| crystal | symmetry | method | remark | result |
|---|---|---|---|---|
| orthorhombic BiFe3O6 | Pbcm, no. 57 | r2SCAN+U+rVV10 | - | magnetic moment per atom 0.0 μB per atom |
| orthorhombic TbTiVN4 | Pnma, no. 62 | r2SCAN meta-GGA | - | atomic volume 12 Å³ per atom |
| (210)-oriented orthorhombic RuSb surface | Pnma, no. 62 | r2SCAN meta-GGA | - | surface energy 1.4 J/m2 |
| (013)-oriented orthorhombic LiO3 surface | Imm2, no. 44 | r2SCAN meta-GGA | may be polar | surface energy 0.2 J/m2 |